* Ge4SnSiN8 in I-4: RPBE (remark: doubtful: it includes the strain energy of another functional's geometry) enthalpy of mixing ΔH$_{mix}$ from the I-42d end members Ge$_{2}$SiN$_{4}$ and Ge$_{2}$SnN$_{4}$ 48.61 meV per atom